Calculated properties

[r²SCAN] L12 NiPt3, (1 1 1) surface: adsorption energy of H2O by r2SCAN = -0.68 eV, adsorption energy of NH3 by r2SCAN = -1.13 eV, adsorption energy of H2O less that of NH3 by r2SCAN = 0.443 eV
[r²SCAN] CCoHo (No. 131), (1 0 1) surface, slab: large: adsorption energy of H2O by r2SCAN = -1.07 eV, adsorption energy of NH3 by r2SCAN = -0.81 eV, adsorption energy of H2O less that of NH3 by r2SCAN = -0.267 eV
[r²SCAN] Co3Mn2Si (No. 194), (11-20) surface, slab: large: adsorption energy of H2O by r2SCAN = -0.72 eV, adsorption energy of NH3 by r2SCAN = -1.01 eV, adsorption energy of H2O less that of NH3 by r2SCAN = 0.286 eV
[r²SCAN] Co2NiV (No. 166), (0001) surface: adsorption energy of H2O by r2SCAN = -0.78 eV, adsorption energy of NH3 by r2SCAN = -1.13 eV, adsorption energy of H2O less that of NH3 by r2SCAN = 0.347 eV
[r²SCAN] CoSn-type InNi, (0001) surface: adsorption energy of H2O by r2SCAN = -0.32 eV, adsorption energy of NH3 by r2SCAN = -0.64 eV, adsorption energy of H2O less that of NH3 by r2SCAN = 0.319 eV
[r²SCAN] MnCo3Si4 (R3), (01-12) surface, slab: large: adsorption energy of H2O by r2SCAN = -0.67 eV
[r²SCAN] As2Cu4Sr (No. 166) (remark: −1.04 eV and −0.84 eV on other faces): adsorption energy of H2O by r2SCAN = -0.79 eV
[r²SCAN] AgCu4Sm (No. 216), (1 1 0) surface, slab: large: adsorption energy of H2O by r2SCAN = -0.90 eV, adsorption energy of NH3 by r2SCAN = -1.04 eV, adsorption energy of H2O less that of NH3 by r2SCAN = 0.136 eV
[r²SCAN] Ir7Ru5 (No. 8): adsorption energy of H2O by r2SCAN = -0.69 eV, adsorption energy of NH3 by r2SCAN = -1.23 eV, adsorption energy of H2O less that of NH3 by r2SCAN = 0.541 eV